Simulation summary

Crystal & Case & Functional & Remark & Result \\
\hline
bare Cu(111) & reaction AlHMe2 → AlMe2* + H* (AlHMe2 = hydridodimethylaluminium) at a full inhibitor layer of butanethiol (bound by BuSH → C4H9S* + ½ H2; 6.1 per nm²), 1.48 nm² cell, gas at 10 Pa & transition-state theory on rev-vdW-DF2//r2SCAN+rVV10 & not checked against measurements; assumes that the H is carried off; from a constrained structure, not a true saddle; the top may be a constrained point on the way into the layer; with estimated vibrations & base-10 logarithm of the per-site net rate in s⁻¹ at 150 °C, assuming no competing reactions -25.1; base-10 logarithm of the per-site net rate in s⁻¹ at 250 °C, assuming no competing reactions -20.3; base-10 logarithm of the per-site net rate in s⁻¹ at 350 °C, assuming no competing reactions -16.9 \\
W(110) (clean surface) & reaction Hf(OtBu)4 → C16H35HfO4* + H* (by C-H scission; Hf(OtBu)4 = tetrakis(tert-butoxo)hafnium) at a full inhibitor layer of butanethiol (bound by BuSH → C4H9S* + ½ H2; 6.1 per nm²), less one molecule per cell,, A = 1.48 nm² per cell & r2SCAN+rVV10 & the reference layer relaxed to a lower form & reacting C···H separation at the transition state 1.81 angstrom; reacting H···W separation at the transition state 1.88 angstrom; reacting C···W separation at the transition state 2.90 angstrom \\
Ru(0001) (clean surface) & TiBr4 adsorbed on a full inhibitor layer of (dimethylamino)trimethylsilane (bound by SiMe3(NMe2) → SiC5H14N* + ½ H2; 1.9 per nm²), less one molecule per cell,, A = 1.57 nm² per cell & r2SCAN+rVV10 & - & shortest bromine–ruthenium distance, from the molecule to the surface 2.67 angstrom; shortest titanium–ruthenium distance, from the molecule to the surface 2.16 angstrom; precursor Ti height above the top non-hydrogen atom of the undisturbed layer -2.5 angstrom; sum of the Bader net atomic charges over the adsorbed molecule -0.71 e \\
a-HfO2 with 6.7 F/nm² & reaction F* + MoO2Cl2 → MoO2FCl2* (bound by one of its O in the place of that F), supercell area 1.19 nm², p_gas = 10 Pa & transition-state theory on ωB97M-V//r2SCAN+rVV10 & r2SCAN+rVV10 missed its lab check on sticking probabilities; a lower path may exist; includes a rearrangement of the surface; one patch of a glass that a learned potential made; the product can fall back, so it assumes a further step that takes 1 s; the slab has a lower form; with estimated vibrations & base-10 logarithm of the per-site net rate in s⁻¹ at 150 °C, assuming no competing reactions -4.9; base-10 logarithm of the per-site net rate in s⁻¹ at 250 °C, assuming no competing reactions -5.5; base-10 logarithm of the per-site net rate in s⁻¹ at 350 °C, assuming no competing reactions -6.7; base-10 logarithm of the per-site net rate in s⁻¹ at 450 °C, assuming no competing reactions -7.6 \\
TiN(111), with a full layer of O in the places of the next N, and H on one O in three, carrying the product of O-H* + CoCp2 → O-Co(C5H5)* + CpH & reaction Co(C5H5)* + H2 → CoH(C5H5)* + H* (with that H on an atom that held the fragment), supercell area 0.93 nm², p_gas = 10 Pa & transition-state theory on r2SCAN+rVV10 & not checked against measurements; the precursor's own reaction is doubtful; the reference surface isn't in its lowest form; with estimated vibrations & log10 of the attempt frequency for reaction from the adsorbed state in s⁻¹ at 250 °C 9.7; log10(k/s⁻¹) from the adsorbed state at 250 °C 5.9 \\
amorphous SiO2 with 4.1 OH per nm² & reaction RuCpEt(CO)2 → Ru(C5H5)Et(CO)* + CO (RuCpEt(CO)2 = dicarbonyl(cyclopentadienyl)(ethyl)ruthenium) at a full inhibitor layer of acetic acid (bound by AcOH + OH* → C2H3O2* + H2O; 3.4 per nm²), less one molecule per cell,, 1.45 nm² cell, gas at 10 Pa & transition-state theory on optB88-vdW//r2SCAN+rVV10 & not checked against measurements; an unconfirmed saddle; one patch of a glass that a learned potential made; the separated products may be too high; the slab has a lower form; with estimated vibrations & base-10 logarithm of the per-site net rate in s⁻¹ at 150 °C, assuming no competing reactions -16.5; base-10 logarithm of the per-site net rate in s⁻¹ at 250 °C, assuming no competing reactions -13.5; base-10 logarithm of the per-site net rate in s⁻¹ at 350 °C, assuming no competing reactions -11.5 \\